DFT results

- SnZnSr [P63/mmc]: PET-OMAD-S (machine-learned potential) c44 29.11 GPa, ν_VRH 0.199, longitudinal wave velocity of the polycrystalline aggregate 3.836 km/s, polycrystalline shear wave velocity 2.352 km/s, Debye temperature (elastic) 257.4 K
- Cd2RbCsAs2 [P-3m1]: PBEsol c44 12.13 GPa, ν_VRH 0.245, longitudinal wave velocity of the polycrystalline aggregate 3.179 km/s, polycrystalline shear wave velocity 1.848 km/s, Debye temperature (elastic) 190.7 K
- ScRbSe2 [R-3m]: PET-OMAD-S (machine-learned potential) c44 27.01 GPa, ν_VRH 0.252, longitudinal wave velocity of the polycrystalline aggregate 4.097 km/s, polycrystalline shear wave velocity 2.358 km/s, Debye temperature (elastic) 261.0 K
- Hg2Cd2Se3Te [P3m1]: LDA c44 12.33 GPa, ν_VRH 0.374, longitudinal wave velocity of the polycrystalline aggregate 3.205 km/s, polycrystalline shear wave velocity 1.439 km/s, Debye temperature (elastic) 156.8 K
- In3Al3P5As [P3m1]: PET-OMAD-S (machine-learned potential) c44 28.38 GPa, ν_VRH 0.299, Vickers hardness predicted by an empirical model 4.988 GPa, longitudinal wave velocity of the polycrystalline aggregate 5.432 km/s, polycrystalline shear wave velocity 2.910 km/s, Debye temperature (elastic) 339.1 K
- Ti4STe7 [P3m1]: rVV10 c44 6.97 GPa, ν_VRH 0.316
- LiNbO3-type TaLiO3: PBEsol c44 97.53 GPa, highest phonon frequency at q = 0 for the cell used in the calculation 906.0 1/cm, ν_VRH 0.216, longitudinal wave velocity of the polycrystalline aggregate 5.824 km/s, polycrystalline shear wave velocity 3.505 km/s, Debye temperature (elastic) 526.5 K; vs experiment: C44 94 GPa (trigonal, single crystal, constant electric field), Poisson's ratio 0.207 (trigonal, 298 K, Hill average of measured adiabatic single-crystal elastic constants), longitudinal speed of sound 6.19 km/s (acoustic velocity for backward Brillouin scattering), transverse speed of sound 3.514 km/s (trigonal, 298 K, Hill average of single-crystal elastic constants), Debye temperature 527.6 K (trigonal, 298 K, from elastic constants, Hill average of measured adiabatic single-crystal elastic constants)
- Tb2B [R-3m]: SevenNet-l3i5 (machine-learned potential) (remark: doubtful: it relaxed to a cell whose proportions differ from the given one's by over 8%) c44 12.63 GPa, ν_VRH 0.354, longitudinal wave velocity of the polycrystalline aggregate 2.539 km/s, polycrystalline shear wave velocity 1.207 km/s, Debye temperature (elastic) 138.2 K
- CoTiGe [P63/mmc]: PET-OMat-S (machine-learned potential) c44 42.33 GPa, ν_VRH 0.351, longitudinal wave velocity of the polycrystalline aggregate 5.575 km/s, polycrystalline shear wave velocity 2.674 km/s, Debye temperature (elastic) 375.5 K
- AgMgSr2 [R3m]: PET-OMat-S (machine-learned potential) c44 7.26 GPa, ν_VRH 0.326, longitudinal wave velocity of the polycrystalline aggregate 2.842 km/s, polycrystalline shear wave velocity 1.444 km/s, Debye temperature (elastic) 142.2 K
- Ba4SbSe2Br [I4/mmm]: PET-OMAD-S (machine-learned potential) c44 10.21 GPa, ν_VRH 0.267, longitudinal wave velocity of the polycrystalline aggregate 3.273 km/s, polycrystalline shear wave velocity 1.846 km/s, Debye temperature (elastic) 182.3 K
- Al3FeTiZr [R3m]: EAM (force field) (remark: doubtful: it relaxed to a cell whose proportions differ from the given one's by over 8%) c44 36.10 GPa, ν_VRH 0.343, longitudinal wave velocity of the polycrystalline aggregate 6.029 km/s, polycrystalline shear wave velocity 2.950 km/s, Debye temperature (elastic) 388.0 K
- Sn2Pb3Se2Te3 [R3m]: PBEsol c44 48.01 GPa, ν_VRH 0.250, longitudinal wave velocity of the polycrystalline aggregate 3.392 km/s, polycrystalline shear wave velocity 1.958 km/s, Debye temperature (elastic) 207.3 K
- IrMgSb [F-43m]: LDA c44 42.01 GPa, ν_VRH 0.357, longitudinal wave velocity of the polycrystalline aggregate 4.359 km/s, polycrystalline shear wave velocity 2.054 km/s, Debye temperature (elastic) 255.4 K
- BiAlCdTe [R3m]: PET-OMAD-S (machine-learned potential) c44 15.24 GPa, ν_VRH 0.312, longitudinal wave velocity of the polycrystalline aggregate 3.258 km/s, polycrystalline shear wave velocity 1.702 km/s, Debye temperature (elastic) 176.9 K
- CoTiGe2Si2 [R3m]: SevenNet-l3i5 (machine-learned potential) c44 53.30 GPa, ν_VRH 0.367, longitudinal wave velocity of the polycrystalline aggregate 5.229 km/s, polycrystalline shear wave velocity 2.398 km/s, Debye temperature (elastic) 320.0 K